DFT results

When ordered Mg0.5Zn0.5O in R-3m, no. 166 (-1.2% strain applied along the [0001] axis) is calculated with PBE, the length of lattice vector a is 3.050 Å, the c is 14.63 Å, the density ρ is 5.142 g/cm^3, the mean nearest-neighbor separation is 2.130 Å, the shortest Mg nearest-neighbour distance is 2.119 Å and the longest Mg bond length in the first coordination shell is 2.119 Å.

When NiGa2Se4 in I-42m (+1% biaxial strain in the (001) plane, other dimensions held) is calculated with PBE, the net spin moment is 0.3 μB/atom.

We ran PBEsol on an atomically thin sheet of HfMoZr2Te8 and found that its spin polarisation in the vicinity of the Fermi level is 29.88 % and its largest local spin magnetic moment μ_spin is 0.782 μB.

We ran r2SCAN+D3(BJ)-ATM on K2Sb2Al2O7 in P-3m1, no. 164 (+2.4% shear deformation between [1-100] and [0001]) and found that its ε(0) is 7.

When ordered KCl0.5Br0.5 in P4mm, no. 99 is calculated with rSCAN (remark: doubtful: it includes the strain energy of another functional's geometry), the heat of formation is -2.1 eV/atom.

We ran r2SCAN on Co2OF3 in Imma, no. 74 and found that its net spin moment is 0.2 μB/atom.

When CaInNH2 in P-6m2 (at 1 GPa) is calculated with rev-vdW-DF2, the calculated E_gap is 0.5 eV.

We ran PBEsol on L12-ordered Fe3Au and found that its cell volume per atom is 13 Å³/atom.